Q: What does DFT (r2SCAN) give for a Zn-for-Ga substitution (site 6 of 6) in Ga6NP2As3 [Pm] (1-in-12 replacement)?
A: The substitution energy is 0.84 eV.

Q: What does MS-PBEl give for S substituting for O (site 2 of 4) in Na4GeO4 [P-1] (1 in 16) (remark: doubtful: it includes the strain energy of another functional's geometry)?
A: The substitution energy is 2.06 eV.

Task: estimate the DFT (LDA) result for a Hg-for-Cd substitution (next to 4 Te) in Mg2Cd2SeTe3 [R3m] (1-in-8 replacement) (remark: doubtful: it includes the strain energy of another functional's geometry).
Answer: substitution energy 0.43 eV

Task: estimate the DFT-PBEsol result for Cl substituting for S in HgZnS2 [P-4m2] (1 in 16).
Answer: substitution energy 0.37 eV

Q: What does DFT-PBEsol give for a Pb-for-Y substitution in YScCS [R3m] (1-in-13 replacement)?
A: The substitution energy is 4.28 eV.

Q: What does r²SCAN+D3(BJ) give for Se substituting for S (site 2 of 8) in TiMo2VS8 [P3m1] (1 in 24)?
A: The substitution energy is 0.51 eV.

Task: estimate the PET-OMat-S (machine-learned potential) result for a Zn-for-Pd substitution (12-fold site) in Pd-Au-Sn compound Pd8AuSn6 [R-3] (1-in-16 replacement).
Answer: substitution energy -0.15 eV

Q: What does MS-B86bl give for a Si-for-As substitution (next to 3 Ir and 6 Zr) in zirconium iridium arsenide (ZrIrAs) [P31m] (1-in-9 replacement) (remark: doubtful: it includes the strain energy of another functional's geometry)?
A: The substitution energy is -0.58 eV.

Q: What does DFT (r2SCAN) give for H substituting for O (4-fold site) in Zr3GeO8 [Fmm2] (1 in 16)?
A: The substitution energy is 5.63 eV.

Q: What does PET-OMAD-S (machine-learned potential) give for Mg substituting for In in Cu2In [Fd-3m] (1 in 8)?
A: The substitution energy is -0.59 eV.

Q: What does hybrid DFT (HSE06) give for Si substituting for Bi in FeBi2O6 [P42/mnm] (1 in 8) (remark: doubtful: it includes the strain energy of another functional's geometry)?
A: The substitution energy is -3.81 eV.

Q: What does hybrid DFT (HSE06) give for Ag substituting for Ni in VNiP [P-62m] (1 in 9)?
A: The substitution energy is 3.22 eV.

Task: estimate the r²SCAN+D3(BJ)-ATM result for a Sb-for-P substitution in wurtzite BP (1-in-36 replacement).
Answer: substitution energy 2.65 eV

Task: estimate the MACE-MPA-0 (machine-learned potential) result for an O-for-N substitution (site 2 of 2) in tantalum nitride (Ta2N) [P-31m] (1-in-9 replacement).
Answer: substitution energy 0.00 eV

Q: What does DFT (r2SCAN) give for a K-for-Cs substitution in Cs2TaBr2I4 [C2/m] (1-in-8 replacement)?
A: The substitution energy is 0.46 eV.

Task: estimate the DFT (r2SCAN) result for a Pt-for-Ni substitution in magnesium nickel phosphide (MgNi2P2) [I4/mmm] (1-in-10 replacement).
Answer: substitution energy 0.42 eV